HfO2 (Pca2_1), Ag incorporated on the Hf sublattice by r2SCAN → nearest-neighbour Ag–O distance, charge state -3 2.19 Å, displacement of Ag from the lattice site in charge state -3 0.10 Å
wurtzite ZnO (P6_3mc), Ag interstitial by HSE06 → nearest-neighbour Ag–O distance, charge state +1 2.11 Å
monoclinic ZrO2 (P21/c), Ag on Zr's site by HSE06 → nearest-neighbour Ag–O distance, charge state -2 2.07 Å, displacement of Ag from the lattice site in charge state -2 0.52 Å, nearest-neighbour Ag–O distance, charge state -3 2.26 Å, displacement of Ag from the lattice site in charge state -3 0.11 Å
Zn2SnO4 (P4_122), Ag incorporated on the Sn sublattice by HSE06 → nearest-neighbour Ag–O distance, charge state -2 2.13 Å, displacement of Ag from the lattice site in charge state -2 0.04 Å